Calculated properties

[PBEsol ΔSCF on r2SCAN geometries] amorphous ZrO2 sandwiched between TiN(001) electrodes with 5.2 additional O atoms/nm², N atom (bonded to 5 Ti at 2.12 to 2.15 Å and 1 Zr at 2.64 Å; in the electrode's outer plane) in a stack (remark: atoms' shifts narrowly missed their lab check; one small model of the interface): Fermi-level-referenced N 1s binding energy (calibrated with one measured line) = 396.91 eV, N 1s core-level shift relative to the mean binding energy inside the electrode = -0.57 eV, initial-state ΔBE(N 1s) vs. mean line in the electrode interior = -0.48 eV, final-state relaxation contribution to the N 1s binding-energy shift with respect to the average line inside the electrode = -0.09 eV
[transition-state theory on ωB97M-V//r2SCAN+rVV10] amorphous Si3N4 film surface with NH2 and NH site densities of 4.3 and 4.3 nm⁻², respectively, HfCl4 adsorbed on a full inhibitor layer of butyltrihydroxysilane (bound by Si(nBu)(OH)3 + NH2* → SiC4H11O3* + NH3; 3.4 per nm²), in-plane cell area 1.16 nm², pressure of the gas 10 Pa (remark: not checked against measurements; it binds more strongly between the inhibitors; one patch of a glass that a learned potential made; rates may be too high at low temperature; the slab has a lower form; with estimated vibrations): log10 of the fractional coverage of physisorbed or chemisorbed intact molecules in equilibrium with the gas at 250 °C, not counting reactions = -1.5